Q: What does r²SCAN give for Li$_2$BeCl$_4$ in Fddd?
A: The calculated band gap is 6.66 eV.

Task: estimate the HSE06 result for ZnScGaZrN$_4$ in R3m.
Answer: calculated band gap 2.34 eV

Task: estimate the r²SCAN result for Y3Cu5 in Cmcm.
Answer: calculated band gap 0.00 eV

Task: estimate the HSE06 result for Hg2W9O27 in Cmc21.
Answer: calculated band gap 0.90 eV